Calculated properties

| Formula | Symmetry | System | Functional | Remark | Result | measured |
|---|---|---|---|---|---|---|
| VMn2Tl | Fm-3m | on the lattice of VMn2Al | BLYP | doubtful | N(E) within ~0.2 eV of EF 0.843 states/eV per atom; average band velocity magnitude at EF 1.847 10⁵ m/s; spin polarization near the Fermi level -82.46 %; largest local spin magnetic moment μ_spin 1.321 μ_B | - |
| hexagonal NbMoAs2 | P-6m2 | - | AM05 | - | N(E) within ~0.2 eV of EF 0.705 states/eV per atom | - |
| Cu2ZnPbO4 | P-3m1 | - | DFT (PBE) | - | N(E) within ~0.2 eV of EF 0.843 states/eV per atom; largest local spin magnetic moment μ_spin 0.016 μ_B | - |
| IrCoAl2 | P4/mmm | +1.2% uniaxial strain along [001] | DFT (PBE) | - | N(E) within ~0.2 eV of EF 0.314 states/eV per atom; spin polarization near the Fermi level 31.18 %; largest local spin magnetic moment μ_spin 0.299 μ_B | - |
| HfTaN2 | P-6m2 | on the lattice of HfWN2 | LAK | - | N(E) within ~0.2 eV of EF 0.489 states/eV per atom; average band velocity magnitude at EF 3.556 10⁵ m/s | - |
| B2 CoFe | - | P = 10 GPa | DFT (PBEsol) | - | N(E) within ~0.2 eV of EF 0.753 states/eV per atom; average band velocity magnitude at EF 3.739 10⁵ m/s; spin polarization near the Fermi level -57.87 %; largest local spin magnetic moment μ_spin 2.693 μ_B | CoFe (Pm-3m) at ambient pressure: ordered moment 2.9 μB (for Fe, ordered alloy, neutron diffraction and magnetometer) |
| VSe2 | - | 2D sheet, uniaxial Δa/a0 = -1.5%, with a the shortest lattice vector | DFT (PBE) | - | N(E) within ~0.2 eV of EF 0.483 states/eV per atom; spin polarization near the Fermi level -11.47 %; largest local spin magnetic moment μ_spin 0.694 μ_B; E_strained − E_unstrained 1.832 meV atom⁻¹; in-plane uniaxial stress (+ tensile, − compressive) -1.010 N/m | - |
| tetragonal Pb2CGe | P-4m2 | - | DFT (PBEsol) | - | N(E) within ~0.2 eV of EF 0.347 states/eV per atom; average band velocity magnitude at EF 4.252 10⁵ m/s | - |